crystal & space group & case & theory & result \\
\hline
Bi$_4$AsO$_4$I & C2/m, no. 12 & -0.75% strain applied along the [001] axis & DFT (r2SCAN) & total energy per atom referenced to zero strain 0.285 meV/atom; uniaxial stress (tension positive) -0.597 GPa \\
CuBr-IV & - & (001) in-plane biaxial strain of +2.25% & PET-OMat-S+D3(BJ) (machine-learned potential) & total energy per atom referenced to zero strain 3.232 meV/atom; direction-averaged in-plane stress σ$_{ip}$ (positive for tension) 1.062 GPa \\